First-principles data

Task: estimate the PBEsol result for monoclinic Sr₂N₂H [C2/c, No. 15].
Answer: Debye temperature Θ_D from the average sound velocity 299.4 K

Q: What does HSE06 give for rhombohedral intermetallic BaAu₂In [R-3m, No. 166]?
A: The Debye temperature Θ_D from the average sound velocity is 155.4 K.